Calculated properties

InCdAgSe3 (Cm) by HSE06 -> computed VBM–CBM gap 0.74 eV
Cu2PtMg4 (R-3m) by r2SCAN -> DOS at the Fermi level 0.36 per eV per atom
Cd5Rb2As4 (Cmcm) by r2SCAN+rVV10 -> stiffness matrix element C44 14.0 GPa, stiffness matrix element C55 10.0 GPa, stiffness matrix element C66 17.8 GPa
Sc4Ir2Pt (R-3m) by r2SCAN -> mean ε2 over 800–2500 nm (interband only, no Drude term) 21